With SevenNet-l3i5 (machine-learned potential), we obtain for LuScO2 (R-3m, rhombohedral) an elastic tensor component C44 of 38.01 GPa, a Voigt-Reuss-Hill Poisson ratio ν_VRH of 0.308, a speed of sound (longitudinal, polycrystalline) of 4.896 km/s, an isotropic aggregate VS of 2.581 km/s and a θD from the mean sound velocity of 340.0 K.
Calculations on Sr2CdSb2 (Cmc21, orthorhombic) with DD-r²SCANH yield a calculated energy gap of 1.45 eV.
Calculations on Cd3PbSe4 (Pmmm) with PET-OMat-S (machine-learned potential) yield an incompressibility of 54 GPa.
With HSE, we obtain for CaMnF6 (R-3, rhombohedral) (under biaxial strain of +1.5% in the (0001) plane, other dimensions fixed) an average distance from each atom to its closest neighbor of 1.858 Å, a shortest bond length from F to its first coordination sphere of 1.800 Å and a longest F–neighbour distance in the first coordination sphere of 1.800 Å.
With GGA-PBEsol, we obtain for NbVPd2 (P4/mmm, tetragonal) an enthalpy of formation of -0.27 eV/atom.
With r²SCAN+rVV10, we obtain for BaSrPt (I4mm) (remark: doubtful) an average Fermi velocity of 3.038 10⁵ m/s.
With DSH, we obtain for BaPbBO3Br (P3) a calculated energy gap of 6.61 eV.
Calculations on L12 TiPt3 (lattice parameters set to HfPt3 values) with GGA-PBEsol (remark: without LO-TO splitting) yield a highest Γ-point phonon frequency of 147 cm⁻¹.
With r²SCAN, we obtain for Hf3Ti2In (Cmmm) (at 6 GPa) a cell parameter a of 4.274 Å, a length of lattice vector b of 13.06 Å, a c-axis lattice parameter of 4.163 Å, a theoretical density of 10.66 g/cc, an average distance from each atom to its closest neighbor of 2.952 Å and a shortest bond length from Ti to its first coordination sphere of 2.936 Å.
Calculations on Mg2STe (I-42d) with GGA-PBEsol yield an enthalpy of formation of -1.10 eV/atom.
Calculations on Ba2AuCu (Fm-3m, cubic) with SCAN yield a density of electronic states g(E) within roughly 0.2 eV on either side of the Fermi level of 0.854 states/eV per atom.
With r²SCAN, we obtain for InGa4P2Bi3 (R3m) a lowest q = 0 optical phonon frequency ν_opt (minus sign if imaginary) of 25.85 cm⁻¹.
With r²SCAN, we obtain for K2YBiS4 (P2/m, monoclinic) (ε_[100] = +0.75%, uniaxial) a lowest q = 0 optical phonon frequency ν_opt (minus sign if imaginary) of 53.96 cm⁻¹.
With SCAN, we obtain for HfSiO4 (P63mc) a calculated energy gap of 5.31 eV. As measured, HfSiO4 (amorphous) has a band gap of 6.0 eV.
With r²SCAN, we obtain for germanium diselenide (P41212, tetragonal) a lowest q = 0 optical phonon frequency ν_opt (minus sign if imaginary) of 32.54 cm⁻¹, a ⟨ε∞⟩ of 7.120 and a polarization-averaged long-wavelength refractive index of 2.668. Experimentally, GeSe2 (phase not stated) has a refractive index of 2.65 (at 589 nm, least principal value).
With HSE, we obtain for BeHg3S4 (I-42m, tetragonal) (biaxial ε∥ = +0.5%, (001) plane) a cell volume per atom of 22.4 Å³ per atom.